| formula | case | theory | remark | reverse activation barrier from the separately adsorbed products [eV] |
|---|---|---|---|---|
| surface step H2O* + F* → HF* + OH* on an Mo(110) slab carrying 10.7 preadsorbed F atoms per nm² | 1.12 nm² of surface per periodic cell | RPBE//rev-vdW-DF2 | an adsorbed state may be short-lived; the layer has a lower arrangement that the search missed; the layer rearranges into a higher form than its reference, and a lower one may exist | 0.27 |